compound	symmetry	system	method	result	experiment
w-boron monoarsenide	-	-2.4% biaxial strain parallel to (0001)	GGA-PBEsol	unit-cell edge length a 3.281 Å; unit cell dimension c 5.587 Å; ρ_calc 5.467 g cm⁻³; mean NN distance 2.026 Å; d_min(B–first shell) 2.026 Å; maximum first-shell bond length around boron 2.073 Å	unstrained BAs (F-43m): density = 5.22 g/cm³
PbSnSbBi	R3m	at 1 GPa	GGA-PBE	unit-cell edge length a 4.821 Å; unit cell dimension c 20.13 Å; ρ_calc 8.074 g cm⁻³; mean NN distance 3.199 Å; d_min(Bi–first shell) 3.225 Å; maximum first-shell bond length around bismuth 3.314 Å	-
InN5Sc2Y2	No. 107	+2% biaxial strain parallel to (001)	GGA-PBEsol	unit-cell edge length a 3.376 Å; unit cell dimension c 23.07 Å; ρ_calc 5.716 g cm⁻³; mean NN distance 2.256 Å; maximum first-shell bond length around nitrogen 2.454 Å; strain component in the direction normal to (001) -1.371 %	-
InAlO3	Pm-3m	at 8 GPa	GGA-PBEsol	unit-cell edge length a 3.632 Å; ρ_calc 6.581 g cm⁻³; mean NN distance 1.966 Å; d_min(O–first shell) 1.816 Å; maximum first-shell bond length around oxygen 1.816 Å; relative change in volume ΔV/V_0 -3.688 %	-
HfTaSe4	-	sheet	GGA-PBE	unit-cell edge length a 3.620 Å; cell parameter along the b axis 6.287 Å; mean NN distance 2.630 Å; vertical distance between the top and bottom atoms 3.257 Å	-
MnNaO5Ta	No. 15	-	PBE+U	unit-cell edge length a 7.023 Å; cell parameter along the b axis 9.311 Å; unit cell dimension c 7.461 Å; ∠(a, c) of the conventional cell 115.7 degrees	-
CrNiTe2	No. 164	under uniaxial strain of +1.5% in the [11-20] direction	GGA-PBEsol	unit-cell edge length a 3.949 Å; unit cell dimension c 5.579 Å; ρ_calc 7.992 g cm⁻³; mean NN distance 2.656 Å; d_min(Cr–first shell) 2.699 Å; maximum first-shell bond length around chromium 2.790 Å	-
N2TiZr	No. 166	-0.8% biaxial strain parallel to (0001)	GGA-PBE	unit-cell edge length a 3.111 Å; unit cell dimension c 30.85 Å; ρ_calc 6.436 g cm⁻³; mean NN distance 2.196 Å; d_min(Zr–first shell) 2.262 Å; maximum first-shell bond length around zirconium 2.264 Å	-